First-principles data

OPb [Aem2] by r2SCAN+rVV10 → B0 30 GPa [experiment: OPb (phase not stated): bulk modulus = 23.1 GPa]
AlNi2Si [Fm-3m] by r²SCAN → B0 203 GPa
Sc5SbTe5 [C2/m] by r2SCAN+rVV10 → B0 58 GPa
Al2Ru2Ti [I4/mmm] by r²SCAN → B0 203 GPa
CoAlSi2Te6 [R3] by r2SCAN+rVV10 → B0 32 GPa
Sr3Te2Br2 [R-3m] by r2SCAN+rVV10 → B0 26 GPa
AcCo2Si2 [P2_1/c] by r²SCAN → B0 123 GPa
Re9Al8Si10 [I4mm] by r²SCAN → B0 228 GPa
Au2BaGeSe4 [I222] by r2SCAN+rVV10 → B0 34 GPa
CsCl-type RhZn by r²SCAN → B0 196 GPa
Se3Sn2 [P2_1/m] by r2SCAN+rVV10 → B0 29 GPa
PPdS [Pbcn] by r2SCAN+rVV10 → B0 71 GPa
Ba3Ti14N21 [P3] by r²SCAN → B0 148 GPa
KBa2PCl2 [P63/mmc] by r²SCAN → B0 25 GPa
MgP2Sn [Pna2_1] by r²SCAN → B0 62 GPa
LiMnNi2O4 [Cmmm] by r2SCAN+U → B0 168 GPa
Be3N3Ta [P6_3/mmc] by r²SCAN → B0 259 GPa
As3MgZn3 [Imm2] by r²SCAN → B0 62 GPa
Ac5AgS4 [P4/mmm] by r2SCAN+rVV10 → B0 69 GPa
o-B12C2Mg by r²SCAN → B0 234 GPa
RbLaRu4As4 [P4/mmm] by r²SCAN → B0 66 GPa
Mo6PZn [Pm-3] by r²SCAN → B0 253 GPa
Bi2Mn4Si [I4/mcm] by r²SCAN → B0 50 GPa
rhombohedral BiAlO3 [R3c] by PBEsol → B0 139 GPa